Q: What does LC-ωPBE-D3(BJ)/SMD//B3LYP-D4 give for the H3PO4 pathway for Si–O cleavage of the SiO_xN_y model cluster Si(OSiH3)2(NH2)-OSiH3 in water (3 further explicit waters, etchant at 1 mol/L, an alternative to the lowest path found, associative path) (remark: this method missed its lab check)?
A: The ΔG‡(25 °C, largest rise from reactants or any earlier minimum) is 57.6 kJ/mol.

Task: estimate the r2SCAN ΔSCF result for an O atom (neighbours In at 2.08 Å (which has 5 O), In at 2.20 Å (5 O), In at 2.27 Å (6 O)) in amorphous In-Ga-Zn-O (In:Ga:Zn = 10:1:1) (defect-free, quenched sample 1) (remark: not checked against measurements; a learned potential made the glass).
Answer: O 1s BE shift vs. mean O BE of the defect-free film -0.18 eV

Q: What does CCSD(T)//ωB97X-D3(BJ) give for the gas-phase dissociative ionization e⁻ + SiMe(CF3) → SiMe + CF3⁺ + 2 e⁻ (remark: not checked against measurements)?
A: The thermodynamic threshold energy at 0 K is 12.19 eV.

Q: What does r2SCAN+rVV10 give for a ferroelectric o-phase (Pca21) Hf0.5Zr0.5O2 (111) layer between two grounded Ru (0001) contacts (6 cation planes thick, ordered alloy, hcp Ru strained to fit the film, abrupt single-domain model, polarization counted from cubic fluorite, with 1/4 O removed for each outermost cation at its top interface, polarized toward the top interface, at the interface that the polarization points toward) (remark: not checked against measurements)?
A: The interplanar distance from the film's interfacial cation layer to the nearest electrode plane is 2.67 Å, the out-of-plane buckling of the electrode's atomic layer adjacent to the film is 0.17 Å, the Bader charge per unit area of the electrode half nearer the interface is -2.49 e/nm², the avg. Bader charge, outermost film O is -1.29 e and the maximum O–cation rumpling at the film's termination (positive for O outward) is 0.69 Å.